Simulation summary

Calculations on SiH(CH3)2* dissociation to Si(CH3)2* + H* at the (110) surface of molybdenum with optB88-vdW//rev-vdW-DF2 (remark: not checked against measurements) yield a reaction energy (each species adsorbed separately) of -0.09 eV.
Calculations on the RuOF4 + Al → RuOF3 + AlF reaction with all species adsorbed on Ru(0001) with optB88-vdW//rev-vdW-DF2 (remark: this method puts whole depositions too far uphill) yield a reaction energy (each species adsorbed separately) of -2.09 eV.